First-principles data

compound	system	functional	remark	binding energy (positive if bound) relative to interstitial H 6.2 Å into the orthorhombic Hf0.5Zr0.5O2 (Fermi level at the VBM of orthorhombic Hf0.5Zr0.5O2) [eV]	binding energy (positive if bound) relative to interstitial H 6.2 Å into the orthorhombic Hf0.5Zr0.5O2 (Fermi level at mid-gap of orthorhombic Hf0.5Zr0.5O2) [eV]
V_O–H pair near the orthorhombic Hf0.5Zr0.5O2(100)/amorphous SiO2 heterointerface	depth into orthorhombic Hf0.5Zr0.5O2 from interface 1: 0.7 Å	DFT (r2SCAN)	one site in one model; the defect moves or rebonds away from this site; the passivant doesn't stay bonded at the defect; includes a wider rearrangement of the stack; its depth differs with its charge; not checked against measurements	0.60	0.60